compound & symmetry & system & method & surface energy [J/m2] \\
\hline
intermetallic ZrAg4 & I4/m, tetragonal & (110)-oriented surface, d_slab = 13.9 Å & r2SCAN & 1.28 \\